Computed values

PBE+D3(BJ) gives the point defect O_i^{×} in WNbSe3Te [P3m1] (24-site supercell) a largest shift of a host atom of 1.091 Å. AM05 gives a (110) slab of PbGe (lead germanide) [F-43m] (9.1 Å slab) a work function of 4.15 eV. DFT (PBE) predicts that a (110) slab of AuGa2 intermetallic [Fm-3m] (4.4 Å slab) has a surface energy of 0.66 J/m2. MS2 predicts that a (100) slab of HfSnO4 (hafnium tin oxide) [Cmmm] (16.9 Å slab) has a calculated band gap of 1.66 eV. As measured, SiO2 (P3221) has a formation enthalpy of -910.7 kJ/mol (alpha quartz, single crystal, 298.15 K). DFT (LDA) predicts that alpha-quartz SiO2 [P3221] has a formation energy of -3.13 eV/atom. MS2 gives the point defect Al_Si in carborundum [R3m] (-1% biaxial strain in the (111) plane, 1/16 doping) (remark: doubtful: it includes the strain energy of another functional's geometry) a substitution energy of 1.71 eV. LDA (VWN) gives Hf5Nb3C8 (hafnium niobium carbide) [P4/mmm] a density of states within about 0.4 eV of the Fermi level of 0.251 states/eV per atom. SevenNet-l3i5 (machine-learned potential) predicts that the (11-20) surface of AlBN2 [P3m1] (7.2 Å film) has a surface energy of 0.79 J/m2. DFT (PBEsol) predicts that ordered PbTe0.5Se0.5 [Pmc21] has a formation energy of -0.42 eV/atom. DFT (PBEsol) gives a (100) slab of NiCoGeSi [P21] (4.5 Å slab) a density of states within about 0.2 eV of the Fermi level of 0.616 states/eV per atom. DFT (PBEsol) gives Al3Zn [Pm-3m] a calculated band gap of 0.00 eV. HSEsol predicts that GeSi2N4 [Pm] has a calculated widest gap near the Fermi level of 5.195 eV and a calculated gap between filled and empty levels of 5.195 eV.